SrCaH4(100) in Pmn21, 3.7 Å slab; PBE0@PBE; electron affinity χ 0.87 eV
hexagonal GaTe in P63/mmc; rev-vdW-DF2; formation energy per atom -0.32 eV atom⁻¹; vs expt.: GaTe (C2/m): formation enthalpy = -78.8 kJ/mol, or -0.40835 eV/atom (298 K, calorimetry)
Ti3GeO8 in P2; r²SCAN+rVV10 (remark: doubtful: it includes the strain energy of another functional's geometry); mixing enthalpy with respect to Pbcn GeO2 and Pbcn TiO2 10.04 meV/atom
Hf2TiNb3N6 in P3m1, neutral N vacancy (site 5 of 6), 48-atom cell; r2SCAN meta-GGA; density of states within about 0.4 eV of the Fermi energy 0.311 states/eV per atom
delta′-Ti2N(110) in I41/amd, 10.2 Å slab; DFT (PBEsol); surface energy σ 3.03 J/m^2
MgCuO3 in R-3, (0001) surface, 13.7 Å film; r2SCAN meta-GGA; surface energy σ 0.87 J/m^2
W(311) in Im-3m, 5.8 Å slab; DFT (PBE); surface energy σ 3.74 J/m^2; vs expt.: W (Im-3m): mean surface energy = 2.8 J/m² (solid-vapor surface)
SnPtS4 in P2/m, sheet, 1 layer; PBE+D3(BJ); formation energy per atom -0.41 eV atom⁻¹